Simulation summary

Task: estimate the HSE06 hybrid DFT result for a Ga atom (bonded to 3 N at 1.85 to 1.89 Å; 4.6 Å from the defect's centre; 1.2 Å into the GaN from the interface) at an N vacancy with added 2 H (charge +3; 0.3 Å into the amorphous SiO2 from the interface) in a stack of SiO2 film on the GaN(1-100) substrate (remark: one small model of the interface; atoms move off their sites; the passivant doesn't stay bonded at the defect; a lower structure may be missing).
Answer: IAO atomic charge of gallium in the electronic ground state 0.98 e

Q: What does HSE06 hybrid DFT give for a Ga atom (bonded to 4 O at 1.82 to 1.89 Å; 3.3 Å from the defect's centre; 0.5 Å into the amorphous Al2O3 from the interface) at an O vacancy with added 2 H (charge +4; 2.5 Å into the β-Ga2O3 from the interface) in a stack of amorphous Al2O3 on (-201) β-Ga2O3 (remark: one small model of the interface; the glass has partly ordered; includes a wider rearrangement of the stack; atoms move off their sites; the passivant doesn't stay bonded at the defect)?
A: The IAO atomic charge of gallium in the electronic ground state is 1.13 e.

Q: What does HSE06 hybrid DFT give for a Ga atom (bonded to 4 O at 1.81 to 1.90 Å; 4.0 Å from the defect's centre; 3.0 Å into the amorphous InGaZnO4 from the interface) at an O vacancy with added H (charge +3; 3.0 Å into the amorphous InGaZnO4 from the interface) in a stack of all-amorphous SiO2-on-InGaZnO4 stack (remark: one small model of the interface; includes a wider rearrangement of the stack; an unsure alignment; atoms move off their sites; the passivant doesn't stay bonded at the defect)?
A: The IAO atomic charge of gallium in the electronic ground state is 1.01 e.